Simulation summary

| crystal | symmetry | system | functional | ion-clamped dielectric constant passed to AMSET |
|---|---|---|---|---|
| hexagonal AgScO2 | P63/mmc | temperature: 300, bands: hse06, carriers: holes, doping: 19 | perturbation theory (r2SCAN) | 5.4 |